Relaxed structures from a DFT study of Rh(CH2CHCHCH) adsorbed on Rh(100)

They can include metastable forms and reference structures, such as a clean host or a free molecule. Learned potentials proposed many of the starting structures, and made any amorphous part.

A slab (C4H5Rh81), relaxed in rev-vdW-DF2 with the first 48 atoms held:
90
Lattice="10.7803 0 0 0 10.7803 0 0 0 25" pbc="T T F"
Rh 0 0 6
Rh 2.695 0 6
Rh 5.39 0 6
Rh 8.085 0 6
Rh 0 2.695 6
Rh 2.695 2.695 6
Rh 5.39 2.695 6
Rh 8.085 2.695 6
Rh 0 5.39 6
Rh 2.695 5.39 6
Rh 5.39 5.39 6
Rh 8.085 5.39 6
Rh 0 8.085 6
Rh 2.695 8.085 6
Rh 5.39 8.085 6
Rh 8.085 8.085 6
Rh 1.347 1.347 7.906
Rh 4.043 1.347 7.906
Rh 6.738 1.347 7.906
Rh 9.433 1.347 7.906
Rh 1.347 4.043 7.906
Rh 4.043 4.043 7.906
Rh 6.738 4.043 7.906
Rh 9.433 4.043 7.906
Rh 1.347 6.738 7.906
Rh 4.043 6.738 7.906
Rh 6.738 6.738 7.906
Rh 9.433 6.738 7.906
Rh 1.347 9.433 7.906
Rh 4.043 9.433 7.906
Rh 6.738 9.433 7.906
Rh 9.433 9.433 7.906
Rh 0 0 9.811
Rh 2.695 0 9.811
Rh 5.39 0 9.811
Rh 8.085 0 9.811
Rh 0 2.695 9.811
Rh 2.695 2.695 9.811
Rh 5.39 2.695 9.811
Rh 8.085 2.695 9.811
Rh 0 5.39 9.811
Rh 2.695 5.39 9.811
Rh 5.39 5.39 9.811
Rh 8.085 5.39 9.811
Rh 0 8.085 9.811
Rh 2.695 8.085 9.811
Rh 5.39 8.085 9.811
Rh 8.085 8.085 9.811
Rh 1.355 1.345 11.733
Rh 9.44 1.347 11.736
Rh 4.053 1.36 11.71
Rh 6.741 1.352 11.723
Rh 1.356 4.032 11.722
Rh 6.735 4.044 11.723
Rh 9.427 4.044 11.73
Rh 4.044 4.053 11.736
Rh 1.347 6.734 11.73
Rh 4.036 6.739 11.742
Rh 6.738 6.732 11.733
Rh 9.432 6.751 11.733
Rh 1.344 9.429 11.745
Rh 4.033 9.434 11.742
Rh 6.737 9.428 11.732
Rh 9.43 9.438 11.731
Rh 5.387 0.014 13.549
Rh 8.082 0.026 13.546
Rh 0.004 2.691 13.546
Rh 2.718 0.017 13.608
Rh 10.772 0.022 13.592
Rh 2.703 2.696 13.55
Rh 5.395 2.701 13.551
Rh 8.079 2.703 13.551
Rh 2.686 5.39 13.554
Rh 5.408 5.386 13.558
Rh 10.763 5.373 13.608
Rh 2.702 8.079 13.603
Rh 5.373 8.083 13.551
Rh 8.022 8.123 13.579
Rh 8.11 5.411 13.672
Rh 10.727 8.03 13.651
C 9.474 5.918 15.098
Rh 1.252 9.474 15.291
C 9.666 7.35 15.383
H 8.725 7.959 15.55
H 9.532 5.208 15.944
C 10.765 7.795 16.25
H 0.714 7.013 16.491
H 9.953 9.69 16.944
C 0.039 9.018 16.962
H 0.664 9.076 17.859

A slab (C4H5Rh81), relaxed in rev-vdW-DF2 with the first 48 atoms held:
90
Lattice="10.7803 0 0 0 10.7803 0 0 0 25" pbc="T T F"
Rh 0 0 6
Rh 2.695 0 6
Rh 5.39 0 6
Rh 8.085 0 6
Rh 0 2.695 6
Rh 2.695 2.695 6
Rh 5.39 2.695 6
Rh 8.085 2.695 6
Rh 0 5.39 6
Rh 2.695 5.39 6
Rh 5.39 5.39 6
Rh 8.085 5.39 6
Rh 0 8.085 6
Rh 2.695 8.085 6
Rh 5.39 8.085 6
Rh 8.085 8.085 6
Rh 1.347 1.347 7.906
Rh 4.043 1.347 7.906
Rh 6.738 1.347 7.906
Rh 9.433 1.347 7.906
Rh 1.347 4.043 7.906
Rh 4.043 4.043 7.906
Rh 6.738 4.043 7.906
Rh 9.433 4.043 7.906
Rh 1.347 6.738 7.906
Rh 4.043 6.738 7.906
Rh 6.738 6.738 7.906
Rh 9.433 6.738 7.906
Rh 1.347 9.433 7.906
Rh 4.043 9.433 7.906
Rh 6.738 9.433 7.906
Rh 9.433 9.433 7.906
Rh 0 0 9.811
Rh 2.695 0 9.811
Rh 5.39 0 9.811
Rh 8.085 0 9.811
Rh 0 2.695 9.811
Rh 2.695 2.695 9.811
Rh 5.39 2.695 9.811
Rh 8.085 2.695 9.811
Rh 0 5.39 9.811
Rh 2.695 5.39 9.811
Rh 5.39 5.39 9.811
Rh 8.085 5.39 9.811
Rh 0 8.085 9.811
Rh 2.695 8.085 9.811
Rh 5.39 8.085 9.811
Rh 8.085 8.085 9.811
Rh 1.349 1.347 11.736
Rh 4.048 1.341 11.725
Rh 6.739 1.349 11.735
Rh 9.44 1.35 11.741
Rh 1.345 4.038 11.746
Rh 4.036 4.04 11.744
Rh 9.431 4.038 11.73
Rh 1.369 6.747 11.722
Rh 4.045 6.729 11.74
Rh 6.738 6.726 11.748
Rh 9.424 6.737 11.728
Rh 1.355 9.434 11.722
Rh 4.043 9.424 11.727
Rh 6.734 9.425 11.725
Rh 9.425 9.432 11.718
Rh 6.739 4.045 11.754
Rh 10.743 5.481 13.545
Rh 10.777 8.11 13.53
Rh 0.003 10.745 13.54
Rh 8.072 10.761 13.548
Rh 2.706 2.671 13.576
Rh 5.377 2.684 13.557
Rh 8.102 2.694 13.603
Rh 2.698 5.374 13.626
Rh 5.371 5.391 13.566
Rh 2.699 8.081 13.557
Rh 5.392 8.083 13.558
Rh 8.076 8.096 13.558
Rh 2.705 10.772 13.553
Rh 5.392 10.776 13.553
Rh 10.773 2.592 13.682
Rh 8.104 5.364 13.657
Rh 1.212 4.161 15.342
C 10.261 5.232 15.495
C 10.025 2.379 15.648
C 8.789 3.179 15.589
C 8.93 4.638 15.608
H 9.887 1.317 15.893
H 7.898 2.78 16.1
H 10.417 6.174 16.052
H 8.201 5.179 16.232
H 0.025 2.798 16.358

A slab (C4H5Rh81), relaxed in rev-vdW-DF2 with the first 48 atoms held:
90
Lattice="10.7803 0 0 0 10.7803 0 0 0 25" pbc="T T F"
Rh 0 0 6
Rh 2.695 0 6
Rh 5.39 0 6
Rh 8.085 0 6
Rh 0 2.695 6
Rh 2.695 2.695 6
Rh 5.39 2.695 6
Rh 8.085 2.695 6
Rh 0 5.39 6
Rh 2.695 5.39 6
Rh 5.39 5.39 6
Rh 8.085 5.39 6
Rh 0 8.085 6
Rh 2.695 8.085 6
Rh 5.39 8.085 6
Rh 8.085 8.085 6
Rh 1.347 1.347 7.906
Rh 4.043 1.347 7.906
Rh 6.738 1.347 7.906
Rh 9.433 1.347 7.906
Rh 1.347 4.043 7.906
Rh 4.043 4.043 7.906
Rh 6.738 4.043 7.906
Rh 9.433 4.043 7.906
Rh 1.347 6.738 7.906
Rh 4.043 6.738 7.906
Rh 6.738 6.738 7.906
Rh 9.433 6.738 7.906
Rh 1.347 9.433 7.906
Rh 4.043 9.433 7.906
Rh 6.738 9.433 7.906
Rh 9.433 9.433 7.906
Rh 0 0 9.811
Rh 2.695 0 9.811
Rh 5.39 0 9.811
Rh 8.085 0 9.811
Rh 0 2.695 9.811
Rh 2.695 2.695 9.811
Rh 5.39 2.695 9.811
Rh 8.085 2.695 9.811
Rh 0 5.39 9.811
Rh 2.695 5.39 9.811
Rh 5.39 5.39 9.811
Rh 8.085 5.39 9.811
Rh 0 8.085 9.811
Rh 2.695 8.085 9.811
Rh 5.39 8.085 9.811
Rh 8.085 8.085 9.811
Rh 1.35 1.342 11.724
Rh 6.732 1.343 11.747
Rh 9.427 1.334 11.743
Rh 4.045 1.354 11.727
Rh 1.341 4.042 11.716
Rh 6.729 4.043 11.726
Rh 9.422 4.023 11.736
Rh 4.026 4.062 11.696
Rh 1.344 6.74 11.727
Rh 6.748 6.75 11.741
Rh 9.436 6.721 11.737
Rh 4.043 6.756 11.732
Rh 1.36 9.428 11.721
Rh 4.058 9.44 11.743
Rh 6.746 9.436 11.744
Rh 9.438 9.426 11.744
Rh 0.057 0 13.541
Rh 2.715 0.004 13.548
Rh 2.686 2.71 13.544
Rh 8.072 5.344 13.546
Rh 0.016 5.362 13.54
Rh 2.696 5.393 13.547
Rh 5.373 5.395 13.545
Rh 5.375 0.022 13.616
Rh -0.001 2.693 13.55
Rh 8.063 2.696 13.603
Rh 5.326 2.761 13.589
Rh 2.68 8.088 13.559
Rh 5.384 8.092 13.559
Rh 8.048 8.038 13.669
Rh 0.024 8.066 13.653
Rh 8.187 10.695 13.69
Rh 6.784 1.3 15.238
C 9.52 7.803 15.168
H 9.874 10.513 15.644
H 9.577 6.828 15.678
C 8.608 8.759 15.705
C 8.809 10.203 15.726
H 7.846 8.386 16.406
C 7.971 0.276 16.573
H 8.506 1.087 17.094
H 7.266 10.519 17.23

A slab (C4H5Rh81), relaxed in rev-vdW-DF2 with the first 48 atoms held:
90
Lattice="10.7803 0 0 0 10.7803 0 0 0 25" pbc="T T F"
Rh 0 0 6
Rh 2.695 0 6
Rh 5.39 0 6
Rh 8.085 0 6
Rh 0 2.695 6
Rh 2.695 2.695 6
Rh 5.39 2.695 6
Rh 8.085 2.695 6
Rh 0 5.39 6
Rh 2.695 5.39 6
Rh 5.39 5.39 6
Rh 8.085 5.39 6
Rh 0 8.085 6
Rh 2.695 8.085 6
Rh 5.39 8.085 6
Rh 8.085 8.085 6
Rh 1.347 1.347 7.906
Rh 4.043 1.347 7.906
Rh 6.738 1.347 7.906
Rh 9.433 1.347 7.906
Rh 1.347 4.043 7.906
Rh 4.043 4.043 7.906
Rh 6.738 4.043 7.906
Rh 9.433 4.043 7.906
Rh 1.347 6.738 7.906
Rh 4.043 6.738 7.906
Rh 6.738 6.738 7.906
Rh 9.433 6.738 7.906
Rh 1.347 9.433 7.906
Rh 4.043 9.433 7.906
Rh 6.738 9.433 7.906
Rh 9.433 9.433 7.906
Rh 0 0 9.811
Rh 2.695 0 9.811
Rh 5.39 0 9.811
Rh 8.085 0 9.811
Rh 0 2.695 9.811
Rh 2.695 2.695 9.811
Rh 5.39 2.695 9.811
Rh 8.085 2.695 9.811
Rh 0 5.39 9.811
Rh 2.695 5.39 9.811
Rh 5.39 5.39 9.811
Rh 8.085 5.39 9.811
Rh 0 8.085 9.811
Rh 2.695 8.085 9.811
Rh 5.39 8.085 9.811
Rh 8.085 8.085 9.811
Rh 1.352 1.338 11.743
Rh 6.731 1.343 11.721
Rh 9.435 1.344 11.733
Rh 4.032 1.352 11.743
Rh 1.342 4.042 11.744
Rh 4.045 4.05 11.723
Rh 6.733 4.051 11.72
Rh 9.416 4.056 11.726
Rh 1.353 6.742 11.735
Rh 6.75 6.74 11.727
Rh 9.447 6.733 11.748
Rh 4.059 6.755 11.712
Rh 4.04 9.441 11.737
Rh 6.745 9.433 11.728
Rh 1.345 9.44 11.758
Rh 9.451 9.44 11.753
Rh 5.392 2.701 13.544
Rh 8.036 2.694 13.538
Rh 2.717 0.019 13.623
Rh 5.401 0 13.551
Rh 2.73 2.736 13.584
Rh 10.673 2.655 13.577
Rh 0.026 5.387 13.62
Rh 2.724 5.417 13.563
Rh 5.393 5.399 13.551
Rh 8.085 5.396 13.558
Rh 0.004 8.058 13.563
Rh 2.714 8.076 13.552
Rh 5.399 8.087 13.552
Rh 8.089 8.086 13.56
Rh 8.065 10.775 13.554
Rh 10.766 10.766 13.693
Rh 1.296 3.877 15.336
C 10.75 2.386 15.587
C 1.136 0.044 15.731
C 2.533 0.404 15.682
C 0.013 0.937 15.735
H 2.78 1.452 15.906
H 9.871 2.846 16.082
H 0.916 9.805 16.063
H 3.225 10.471 16.147
H 9.883 0.513 16.183

A slab (C4H5Rh81), relaxed in rev-vdW-DF2 with the first 48 atoms held:
90
Lattice="10.7803 0 0 0 10.7803 0 0 0 25" pbc="T T F"
Rh 0 0 6
Rh 2.695 0 6
Rh 5.39 0 6
Rh 8.085 0 6
Rh 0 2.695 6
Rh 2.695 2.695 6
Rh 5.39 2.695 6
Rh 8.085 2.695 6
Rh 0 5.39 6
Rh 2.695 5.39 6
Rh 5.39 5.39 6
Rh 8.085 5.39 6
Rh 0 8.085 6
Rh 2.695 8.085 6
Rh 5.39 8.085 6
Rh 8.085 8.085 6
Rh 1.347 1.347 7.906
Rh 4.043 1.347 7.906
Rh 6.738 1.347 7.906
Rh 9.433 1.347 7.906
Rh 1.347 4.043 7.906
Rh 4.043 4.043 7.906
Rh 6.738 4.043 7.906
Rh 9.433 4.043 7.906
Rh 1.347 6.738 7.906
Rh 4.043 6.738 7.906
Rh 6.738 6.738 7.906
Rh 9.433 6.738 7.906
Rh 1.347 9.433 7.906
Rh 4.043 9.433 7.906
Rh 6.738 9.433 7.906
Rh 9.433 9.433 7.906
Rh 0 0 9.811
Rh 2.695 0 9.811
Rh 5.39 0 9.811
Rh 8.085 0 9.811
Rh 0 2.695 9.811
Rh 2.695 2.695 9.811
Rh 5.39 2.695 9.811
Rh 8.085 2.695 9.811
Rh 0 5.39 9.811
Rh 2.695 5.39 9.811
Rh 5.39 5.39 9.811
Rh 8.085 5.39 9.811
Rh 0 8.085 9.811
Rh 2.695 8.085 9.811
Rh 5.39 8.085 9.811
Rh 8.085 8.085 9.811
Rh 4.036 1.345 11.718
Rh 9.443 1.348 11.745
Rh 6.749 1.353 11.72
Rh 4.035 4.048 11.736
Rh 6.728 4.05 11.723
Rh 1.35 6.734 11.729
Rh 4.047 6.746 11.71
Rh 6.731 6.748 11.71
Rh 9.443 6.713 11.748
Rh 1.347 9.433 11.723
Rh 4.047 9.438 11.711
Rh 6.738 9.433 11.715
Rh 9.434 9.42 11.726
Rh 1.331 1.363 11.753
Rh 1.342 4.048 11.765
Rh 9.435 4.025 11.754
Rh 5.37 2.689 13.533
Rh 5.393 5.408 13.545
Rh 2.706 8.102 13.542
Rh 5.395 8.09 13.546
Rh 8.073 8.084 13.544
Rh 10.773 10.745 13.548
Rh 2.701 10.768 13.546
Rh 5.393 10.775 13.548
Rh 8.072 10.751 13.543
Rh 2.736 2.635 13.577
Rh 7.984 2.651 13.611
Rh 8.07 5.385 13.615
Rh 2.721 5.493 13.594
Rh 0.001 8.077 13.551
Rh 10.732 2.604 13.798
Rh 10.75 5.399 13.755
C 9.294 4.812 15.102
Rh 1.575 3.981 15.245
C 9.3 3.35 15.285
H 8.261 2.832 15.448
H 9.247 5.451 16.004
C 10.304 2.673 16.078
H 10.18 1.596 16.239
C 0.478 3.389 16.888
H 0.167 4.373 17.273
H 1.061 2.794 17.601
